{"compound": "ZnCoBr4", "system": "nanosheet", "method": "DFT-r2SCAN", "remark": "doubtful: the cell and its end members may not have kept one structure", "energy of mixing from CoBr2 and ZnBr2 as such sheets [meV/atom]": 0.334}